First-principles data

Calculations on the (102) surface of HoWC2 (space group Pnma) with r2SCAN yield a WF of 3.36 eV. Calculations on TiFeSb (space group F-43m) with r2SCAN yield a magnetic moment of 0.33 Bohr magnetons per atom. Calculations on the (11-20) surface of CaCu5-type LaNi5 (space group P6/mmm) with r2SCAN yield an E_surf of 1.90 J m-2. With r2SCAN, we obtain for Li3Nb3TeO12 (space group P1) a calculated band gap of 3.00 eV. Calculations on ZrOTe (space group P4/nmm, No. 129) with r2SCAN yield an electronic dielectric permittivity εel (r2SCAN meta-GGA) of 10.60. Calculations on KFeMo2O8 (space group P-3m1, No. 164) with r²SCAN+U yield a largest local moment of 4.05 Bohr magnetons, a μ0M of 0.00 T and an energy of the lowest non-ferromagnetic order relative to the ferromagnetic state of -1 meV per magnetic atom. With r2SCAN, we obtain for the (120) surface of Cu2ZnGeTe4 (space group Pmn21) an E_surf of 0.34 J m-2. With PBEsol, we obtain for Y2Zn3 (space group Cmcm) a bulk modulus B0 of 68 GPa. Calculations on Cr2GeTeO8 (space group Cmmm, No. 65) with r²SCAN+U yield a calculated band gap of 1.56 eV. Calculations on tricalcium aluminate (space group I4/mmm, No. 139) with Boltzmann equation in r²SCAN yield an off-diagonal share of the lattice thermal conductivity at 600 K from r2SCAN Boltzmann transport of 26.00 %, a max/min LTC anisotropy at 600 K (DFT-r2SCAN + BTE) of 1.81, a lattice thermal conductivity along the least conductive direction at 600 K (BTE, r2SCAN) of 2.67 W m-1 K-1, a mean fractional phonon linewidth at T = 600 K from r²SCAN Boltzmann transport calculations of 6.40 % and a r²SCAN-calculated mean κph at 600 K of 4.1 W m-1 K-1. With r2SCAN, we obtain for TbNbRu2 (space group Fm-3m, No. 225) a rigidity modulus of 65 GPa and a modulus of elasticity of 173 GPa. Calculations on Ca3ScSi8 (space group P-4m2, No. 115) with r2SCAN yield a heat of formation of -0.38 eV per atom. With r2SCAN, we obtain for Ag2CuSbSe4 (space group I-4, No. 82) an atomic volume of 25.8 Å³ per atom. With r²SCAN+rVV10, we obtain for HgZnTe2 (space group P-4m2) an atomic volume of 31.2 Å³ per atom. Calculations on CdBeS2 (space group I-42d, No. 122) with HSE06 yield a calculated smallest direct band-gap energy Eg,dir of 3.55 eV, a calculated band gap including spin-orbit coupling of 3.54 eV, a ρ_calc of 4.06 g/cm3 and an energy relative to the most stable decomposition products of 45 meV/atom. With r²SCAN+rVV10, we obtain for In2SiTe (space group I-42d, No. 122) a bulk modulus B0 of 48 GPa. With r2SCAN, we obtain for the (01-1) face of Ag2CdZn3In2S8 (space group P1, No. 1) an E_surf of 0.36 J m-2. With r²SCAN+rVV10, we obtain for TaMo2 (space group Fd-3m) a bulk modulus B0 of 251 GPa. Calculations on cubic lutetium(III) oxide with r2SCAN yield an interband spacing to the next-higher band at the electron band edge of 0.99 eV, a smallest energy separation to the next band among states near the valence band maximum of 0.00 eV, an effective hole mass mh* along the direction of smallest mass of 3.72 m_0, a highest hole effective mass in any crystal direction of 3.72 m_0, an energy separation between the VBM and the opposite-spin valence band edge of 0.00 eV and an energy separation between the highest and second-highest valence bands at the VBM k-point of 0.00 eV. Calculations on Nb4Ni3 (space group P6/mmm, No. 191) with G0W0@r²SCAN yield an inelastic lifetime τ of 2 eV electrons in the G0W0 approximation of 5.5 fs, a G₀W₀ IMFP for 2 eV electrons of 1.7 nm, a G₀W₀ IMFP for 5 eV electrons of 0.6 nm, a G0W0 quasiparticle lifetime of holes 2 eV below the Fermi level of 4.5 fs and a hole IMFP at 2 eV (G0W0) of 0.9 nm. With r²SCAN+U, we obtain for Cs4ZnP2 (space group R-3m, No. 166) a magnetic moment of 0.00 Bohr magnetons per atom. With r²SCAN, for the best-conducting or the mean polarisation, we obtain for Sc3VO (space group P4/mmm, No. 123) (remark: above a zero of ε1 at 0.32 eV that is too damped to count) a lowest plasmon energy (best-conducting or mean polarization) of 8.42 eV. With r2SCAN, we obtain for the (211) surface of Hf2N (space group Pnnm) a WF of 3.29 eV. With r2SCAN, we obtain for the (101) surface of VZn (space group P4/mmm) a WF of 4.44 eV. Calculations on LiLa3Se4 (space group Pm-3m, No. 221) with PBEsol yield an atomic volume of 26.6 Å³ per atom. With r2SCAN, we obtain for the (112) surface of Mg3HfIr4 (space group P4/mmm) a WF of 4.41 eV. With derived from displacements and Berry phases for the dielectric response (r²SCAN+U), we obtain for gadolinium titanium tantalate (space group P312, No. 149) an average polar-mode frequency ⟨ω⟩ of 189 cm^-1. With r²SCAN's bands fitted to HSE06's (with spin-orbit coupling), we obtain for BaP2 (space group P21/c, No. 14) a bandgap of the input band structure (HSE06 with SOC) of 1.12 eV. Calculations on CaNiGa2 (space group Cmcm) with r2SCAN yield a rigidity modulus of 40 GPa and a modulus of elasticity of 100 GPa. With r2SCAN, we obtain for Zn3InAlO6 (space group R3m, No. 160) a ρ_calc of 5.72 g/cm3, an energy relative to the most stable decomposition products of 34 meV/atom and an E_coh of 4.53 eV per atom. With r2SCAN, we obtain for NaI3O8 (space group P-4, No. 81) an atomic volume of 16.0 Å³ per atom. Calculations on LiCuO (space group I4/mmm, No. 139) with r²SCAN+U yield a rigidity modulus of 34 GPa and a modulus of elasticity of 90 GPa.